First-principles data

When CaAgRb₂Cl₅ in No. 36 is calculated with r²SCAN+rVV10, the hole mass (along a) is 1.9 m_e and the hole mass (along c) is 3.3 m_e.